Formula; Case; Functional; Remark; Result
magnesium- and hafnium-codoped wurtzite GaN, with 8.33% and 8.33% of cation sites occupied, respectively; (0001) film, ε_xx = ε_yy = 0%, single SQS cell (Ga40Mg4Hf4N48), single ferroelectric domain; r2SCAN+rVV10; -; "piezoelectric tensor component e33 at fixed internal coordinates -0.83 C m⁻²; e33 − e33^(0), with e33^(0) the clamped-ion term 2.08 C m⁻²; clamped-ion elastic stiffness constant c33 423 GPa"
wurtzite GaN alloyed with Y at 16.7% of the cation sites; (0001) film, ε_xx = ε_yy = +2%, single SQS cell (Ga40Y8N48), single ferroelectric domain; r2SCAN+rVV10; -; "piezoelectric tensor component e33 at fixed internal coordinates -0.76 C m⁻²; e33 − e33^(0), with e33^(0) the clamped-ion term 2.49 C m⁻²; clamped-ion elastic stiffness constant c33 367 GPa"
wurtzite AlN alloyed with Gd at 33.3% of the cation sites; (0001) film, ε_xx = ε_yy = -3%, single SQS cell (Al32Gd16N48), single ferroelectric domain; r2SCAN+rVV10; -; "piezoelectric tensor component e33 at fixed internal coordinates -0.75 C m⁻²; e33 − e33^(0), with e33^(0) the clamped-ion term 1.76 C m⁻²; clamped-ion elastic stiffness constant c33 389 GPa"
polar orthorhombic HfO2 whose cation sites are 6.25% La and 3.12% Si, with 1.56% of the O sites vacant to compensate; zero stress, single Hf29La2SiO63 SQS, single domain, axis 1 ∥ long axis, axis 3 ∥ P (fluorite reference); r2SCAN+rVV10; a more distorted form of the stress-free polar phase is lower; "piezoelectric tensor component e33 at fixed internal coordinates 0.54 C m⁻²; e33 − e33^(0), with e33^(0) the clamped-ion term -1.76 C m⁻²; clamped-ion elastic stiffness constant c33 439 GPa"
wurtzite AlN alloyed with Sc at 50% of the cation sites; (0001) film, ε_xx = ε_yy = +1%, single SQS cell (Al24Sc24N48), single ferroelectric domain; r2SCAN+rVV10; -; "piezoelectric tensor component e33 at fixed internal coordinates -0.24 C m⁻²; e33 − e33^(0), with e33^(0) the clamped-ion term 4.71 C m⁻²; clamped-ion elastic stiffness constant c33 314 GPa"
Y-doped polar orthorhombic ZrO2 (Pca2₁) with Y on 6.25% of cation sites and charge-compensating vacancies on 1.56% of O sites; one Zr30Y2O63 quasi-random supercell as a single-domain (001) film, equibiaxial strain of -1%, Voigt axes set with 1 on the long axis and 3 on the polarization vector counted from the fluorite structure; r2SCAN+rVV10; -; "piezoelectric tensor component e33 at fixed internal coordinates 0.63 C m⁻²; e33 − e33^(0), with e33^(0) the clamped-ion term -1.86 C m⁻²; clamped-ion elastic stiffness constant c33 426 GPa"
wurtzite Al0.67Sc0.33N with Zn on 18.8% of the cation sites and compensating vacancies on 6.25% of the N sites; stress-free, one quasi-random Al23Sc16Zn9N45 cell, single domain; r2SCAN+rVV10; -; "piezoelectric tensor component e33 at fixed internal coordinates -0.38 C m⁻²; e33 − e33^(0), with e33^(0) the clamped-ion term 2.77 C m⁻²; clamped-ion elastic stiffness constant c33 315 GPa"
Al-doped polar orthorhombic HfO2 (Pca2₁) with Al on 6.25% of cation sites and charge-compensating vacancies on 1.56% of O sites; one Hf30Al2O63 quasi-random supercell as a single-domain (001) film, equibiaxial strain of +2%, Voigt axes set with 1 on the long axis and 3 on the polarization vector counted from the fluorite structure; r2SCAN+rVV10; -; "piezoelectric tensor component e33 at fixed internal coordinates 0.49 C m⁻²; e33 − e33^(0), with e33^(0) the clamped-ion term -2.28 C m⁻²; clamped-ion elastic stiffness constant c33 436 GPa"
Y-doped polar orthorhombic ZrO2 (Pca2₁) with Y on 12.5% of cation sites and charge-compensating vacancies on 3.12% of O sites; one Zr28Y4O62 quasi-random supercell as a single-domain (111) film, equibiaxial strain of 0%, Voigt axes set with 1 on the long axis and 3 on the polarization vector counted from the fluorite structure; r2SCAN+rVV10; a more distorted form of the stress-free polar phase is lower; "piezoelectric tensor component e33 at fixed internal coordinates 0.54 C m⁻²; e33 − e33^(0), with e33^(0) the clamped-ion term -1.46 C m⁻²; clamped-ion elastic stiffness constant c33 412 GPa"
wurtzite ZnO alloyed with Mg at 16.7% of the cation sites; (0001) film, ε_xx = ε_yy = -1%, single SQS cell (Zn40Mg8O48), single ferroelectric domain; r2SCAN+rVV10; -; "piezoelectric tensor component e33 at fixed internal coordinates -0.62 C m⁻²; e33 − e33^(0), with e33^(0) the clamped-ion term 1.85 C m⁻²; clamped-ion elastic stiffness constant c33 320 GPa"
calcium- and zirconium-codoped wurtzite AlN, with 16.7% and 16.7% of cation sites occupied, respectively; (0001) film, ε_xx = ε_yy = 0%, single SQS cell (Al32Ca8Zr8N48), single ferroelectric domain; r2SCAN+rVV10; -; "piezoelectric tensor component e33 at fixed internal coordinates -0.53 C m⁻²; e33 − e33^(0), with e33^(0) the clamped-ion term 2.33 C m⁻²; clamped-ion elastic stiffness constant c33 365 GPa"
polar orthorhombic HfO2 whose cation sites are 12.5% Al and 6.25% Ti, with 3.12% of the O sites vacant to compensate; zero stress, single Hf26Al4Ti2O62 SQS, single domain, axis 1 ∥ long axis, axis 3 ∥ P (fluorite reference); r2SCAN+rVV10; the polar phase is strongly distorted; "piezoelectric tensor component e33 at fixed internal coordinates 0.45 C m⁻²; e33 − e33^(0), with e33^(0) the clamped-ion term -2.72 C m⁻²; clamped-ion elastic stiffness constant c33 456 GPa"
polar orthorhombic (Pca21) ZrO2 with uncompensated vacancies on 1.56% of the O sites; stress-free, Zr32O63 cell, single domain, axis 1 the long one and 3 along the polarization as counted from fluorite; r2SCAN+rVV10; -; "piezoelectric tensor component e33 at fixed internal coordinates 0.67 C m⁻²; e33 − e33^(0), with e33^(0) the clamped-ion term -2.52 C m⁻²; clamped-ion elastic stiffness constant c33 413 GPa"
Ga-doped polar orthorhombic ZrO2 (Pca2₁) with Ga on 6.25% of cation sites and charge-compensating vacancies on 1.56% of O sites; zero stress, single Zr30Ga2O63 SQS, single domain, axis 1 ∥ long axis, axis 3 ∥ P (fluorite reference); r2SCAN+rVV10; -; "piezoelectric tensor component e33 at fixed internal coordinates 0.58 C m⁻²; e33 − e33^(0), with e33^(0) the clamped-ion term -1.91 C m⁻²; clamped-ion elastic stiffness constant c33 431 GPa"
magnesium- and titanium-codoped wurtzite AlN, with 8.33% and 8.33% of cation sites occupied, respectively; single-domain, fully relaxed Al40Mg4Ti4N48 supercell, one special quasi-random structure; r2SCAN+rVV10; -; "piezoelectric tensor component e33 at fixed internal coordinates -0.48 C m⁻²; e33 − e33^(0), with e33^(0) the clamped-ion term 2.31 C m⁻²; clamped-ion elastic stiffness constant c33 434 GPa"
zinc- and zirconium-codoped wurtzite Al0.75Sc0.25N, with 2.08% and 2.08% of cation sites occupied, respectively; single-domain, fully relaxed Al34Sc12ZrZnN48 supercell, one special quasi-random structure; r2SCAN+rVV10; -; "piezoelectric tensor component e33 at fixed internal coordinates -0.53 C m⁻²; e33 − e33^(0), with e33^(0) the clamped-ion term 2.75 C m⁻²; clamped-ion elastic stiffness constant c33 384 GPa"
wurtzite GaN with Zn on 16.7% of the cation sites and Nb on 8.33% of the cation sites; stress-free, one quasi-random Ga36Zn8Nb4N48 cell, single domain; r2SCAN+rVV10; -; "piezoelectric tensor component e33 at fixed internal coordinates -0.96 C m⁻²; e33 − e33^(0), with e33^(0) the clamped-ion term 1.88 C m⁻²; clamped-ion elastic stiffness constant c33 435 GPa"
wurtzite AlN with In on 25% of the cation sites, with the dopants filling adjacent basal planes in turn; stress-free, Al36In12N48 cell, single domain; r2SCAN+rVV10; -; "piezoelectric tensor component e33 at fixed internal coordinates -0.57 C m⁻²; e33 − e33^(0), with e33^(0) the clamped-ion term 1.74 C m⁻²; clamped-ion elastic stiffness constant c33 450 GPa"
polar orthorhombic (Pca21) ZrO2 with Ti on 12.5% of the cation sites; (001) film at +2% biaxial strain, one quasi-random Zr28Ti4O64 cell, single domain, axis 1 the long one and 3 along the polarization as counted from fluorite; r2SCAN+rVV10; the polar phase is strongly distorted; "piezoelectric tensor component e33 at fixed internal coordinates 0.53 C m⁻²; e33 − e33^(0), with e33^(0) the clamped-ion term -4.27 C m⁻²; clamped-ion elastic stiffness constant c33 417 GPa"
wurtzite AlN with Sc on 41.7% of the cation sites, with the dopants filling whole columns along c; stress-free, Al28Sc20N48 cell, single domain; r2SCAN+rVV10; -; "piezoelectric tensor component e33 at fixed internal coordinates -0.45 C m⁻²; e33 − e33^(0), with e33^(0) the clamped-ion term 3.43 C m⁻²; clamped-ion elastic stiffness constant c33 342 GPa"
wurtzite Al0.75Sc0.25N with 8.33% Hf on the cation sublattice and 8.33% C on the anion sublattice; single-domain, fully relaxed Al32Sc12Hf4C4N44 supercell, one special quasi-random structure; r2SCAN+rVV10; -; "piezoelectric tensor component e33 at fixed internal coordinates -0.46 C m⁻²; e33 − e33^(0), with e33^(0) the clamped-ion term 3.03 C m⁻²; clamped-ion elastic stiffness constant c33 372 GPa"
wurtzite Al0.75Sc0.25N alloyed with Ga at 8.33% of the cation sites; (0001) film, ε_xx = ε_yy = +1%, single SQS cell (Al32Sc12Ga4N48), single ferroelectric domain; r2SCAN+rVV10; -; "piezoelectric tensor component e33 at fixed internal coordinates -0.48 C m⁻²; e33 − e33^(0), with e33^(0) the clamped-ion term 2.91 C m⁻²; clamped-ion elastic stiffness constant c33 375 GPa"
wurtzite ZnO with Be on 8.33% of the cation sites; (0001) film at 0% biaxial strain, one quasi-random Zn44Be4O48 cell, single domain; r2SCAN+rVV10; -; "piezoelectric tensor component e33 at fixed internal coordinates -0.67 C m⁻²; e33 − e33^(0), with e33^(0) the clamped-ion term 1.96 C m⁻²; clamped-ion elastic stiffness constant c33 326 GPa"
wurtzite AlN with Ca on 16.7% of the cation sites and Ti on 16.7% of the cation sites; (0001) film at +1% biaxial strain, one quasi-random Al32Ca8Ti8N48 cell, single domain; r2SCAN+rVV10; -; "piezoelectric tensor component e33 at fixed internal coordinates -0.54 C m⁻²; e33 − e33^(0), with e33^(0) the clamped-ion term 2.24 C m⁻²; clamped-ion elastic stiffness constant c33 364 GPa"
wurtzite AlN:Zr with 6.25% cation-site substitution and 2.08% of cation sites vacant for charge compensation; (0001) film, ε_xx = ε_yy = +2%, single SQS cell (Al44Zr3N48), single ferroelectric domain; r2SCAN+rVV10; -; "piezoelectric tensor component e33 at fixed internal coordinates -0.31 C m⁻²; e33 − e33^(0), with e33^(0) the clamped-ion term 2.78 C m⁻²; clamped-ion elastic stiffness constant c33 407 GPa"
In-doped polar orthorhombic ZrO2 (Pca2₁) with In on 6.25% of cation sites and charge-compensating vacancies on 1.56% of O sites; one Zr30In2O63 quasi-random supercell as a single-domain (001) film, equibiaxial strain of +2%, Voigt axes set with 1 on the long axis and 3 on the polarization vector counted from the fluorite structure; r2SCAN+rVV10; -; "piezoelectric tensor component e33 at fixed internal coordinates 0.56 C m⁻²; e33 − e33^(0), with e33^(0) the clamped-ion term -2.53 C m⁻²; clamped-ion elastic stiffness constant c33 402 GPa"
wurtzite AlN alloyed with Sc at 16.7% of the cation sites; (0001) film, ε_xx = ε_yy = -1%, single SQS cell (Al40Sc8N48), single ferroelectric domain; r2SCAN+rVV10; -; "piezoelectric tensor component e33 at fixed internal coordinates -0.55 C m⁻²; e33 − e33^(0), with e33^(0) the clamped-ion term 2.27 C m⁻²; clamped-ion elastic stiffness constant c33 432 GPa"
wurtzite Al0.67Sc0.33N alloyed with Ga at 8.33% of the cation sites; single-domain, fully relaxed Al28Sc16Ga4N48 supercell, one special quasi-random structure; r2SCAN+rVV10; -; "piezoelectric tensor component e33 at fixed internal coordinates -0.55 C m⁻²; e33 − e33^(0), with e33^(0) the clamped-ion term 3.01 C m⁻²; clamped-ion elastic stiffness constant c33 363 GPa"
wurtzite Al0.75Sc0.25N alloyed with Ga at 16.7% of the cation sites; (0001) film, ε_xx = ε_yy = +1%, single SQS cell (Al28Sc12Ga8N48), single ferroelectric domain; r2SCAN+rVV10; -; "piezoelectric tensor component e33 at fixed internal coordinates -0.53 C m⁻²; e33 − e33^(0), with e33^(0) the clamped-ion term 2.84 C m⁻²; clamped-ion elastic stiffness constant c33 377 GPa"
Tm-doped polar orthorhombic HfO2 (Pca2₁) with Tm on 12.5% of cation sites and charge-compensating vacancies on 3.12% of O sites; zero stress, single Hf28Tm4O62 SQS, single domain, axis 1 ∥ long axis, axis 3 ∥ P (fluorite reference); r2SCAN+rVV10; -; "piezoelectric tensor component e33 at fixed internal coordinates 0.50 C m⁻²; e33 − e33^(0), with e33^(0) the clamped-ion term -1.18 C m⁻²; clamped-ion elastic stiffness constant c33 437 GPa"
wurtzite ZnO with Li on 25% of the cation sites and Ga on 25% of the cation sites; stress-free, one quasi-random Zn24Li12Ga12O48 cell, single domain; r2SCAN+rVV10; -; "piezoelectric tensor component e33 at fixed internal coordinates -0.51 C m⁻²; e33 − e33^(0), with e33^(0) the clamped-ion term 1.82 C m⁻²; clamped-ion elastic stiffness constant c33 312 GPa"
La-doped polar orthorhombic Hf0.5Zr0.5O2 (Pca2₁) with La on 12.5% of cation sites and charge-compensating vacancies on 3.12% of O sites; one Hf14Zr14La4O62 quasi-random supercell as a single-domain (111) film, equibiaxial strain of 0%, Voigt axes set with 1 on the long axis and 3 on the polarization vector counted from the fluorite structure; r2SCAN+rVV10; functionals disagree widely; "piezoelectric tensor component e33 at fixed internal coordinates 0.46 C m⁻²; e33 − e33^(0), with e33^(0) the clamped-ion term -0.28 C m⁻²"